Calculations on TiGe2 (space group Cmcm) with r2SCAN meta-GGA yield an incompressibility of 116 GPa.
With r2SCAN meta-GGA, we obtain for InSr₄P (space group P4/mmm) a 400–700 nm absorption cross section per volume of a sphere in water in the small-particle limit of 14 μm²/μm³ and a 700–1350 nm absorption cross section per volume of a sphere in water in the small-particle limit of 7.0 μm²/μm³.
Calculations on K3AgNp2O9 (space group P-3m1) with r2SCAN+SOC yield a spin splitting of the valence band of 0.00 meV, an α (VB spin splitting) of 0.00 eV Å, a conduction-band spin splitting of 0.00 meV and a linear spin-splitting coefficient of the conduction band of 0.00 eV Å.
Calculations on Fr₂Te₂Se₃ (space group C2/m) with r2SCAN+rVV10 yield an imaginary part of the interband dielectric function at 0.5 eV of 47, an imaginary part of the interband dielectric function at 0.75 eV of 18, an imaginary part of the interband dielectric function at 1 eV of 13, an imaginary part of the interband dielectric function at 1.25 eV of 13, an imaginary part of the interband dielectric function at 1.5 eV of 19 and an imaginary part of the interband dielectric function at 2 eV of 8.0.
With r2SCAN shifted to the HSE06 gap, we obtain for AgNaC₂ (space group P4/mmm) a real part of the refractive index at 589 nm with the electric field perpendicular to c of 1.93 and a n (E ∥ c, λ = 589 nm) of 2.38.
With r2SCAN+SOC, we obtain for NaTi₂O₆As (space group C2/c) a spin splitting of the valence band of 0.00 meV, an α (VB spin splitting) of 0.00 eV Å, a conduction-band spin splitting of 0.00 meV and a linear spin-splitting coefficient of the conduction band of 0.00 eV Å.
Calculations on AuMgBa₂ (space group P4/mmm) with r2SCAN meta-GGA yield a formation energy per atom of -0.39 eV per atom.
Calculations on Ba2GeSbAs (space group P21/m) with r2SCAN+rVV10 yield a mean Ba Bader volume of 30.7 Å3, a mean Ge Bader volume of 26.1 Å3, a mean Sb Bader volume of 50.5 Å3 and a mean As Bader volume of 39.9 Å3.